Simulation summary

electron-attachment-induced cleavage of vapor-phase GaHF₂ into neutral GaHF and the atomic fluorine anion by CCSD(T)//ωB97X-D3(BJ) (remark: not checked against measurements) -> thermochemical threshold energy at 0 K 2.20 eV
gas-phase ion-pair formation e⁻ + SiMe2(SMe) → SiMe2⁺ + SMe⁻ + e⁻ by ωB97M-V//ωB97X-D3(BJ) (remark: not checked against measurements) -> thermochemical threshold energy at 0 K 8.51 eV
the gas-phase dissociative ionization e⁻ + TiCpCl2 → TiCpCl + Cl⁺ + 2 e⁻ by ωB97M-V//ωB97X-D3(BJ) (remark: not checked against measurements) -> thermochemical threshold energy at 0 K 17.35 eV
polar dissociation of an isolated RuI(CO) molecule to Ru(CO)⁺ and I⁻ by electron impact by CCSD(T)//ωB97X-D3(BJ) (remark: not checked against measurements; a ground state's spin is unsure) -> thermochemical threshold energy at 0 K 7.10 eV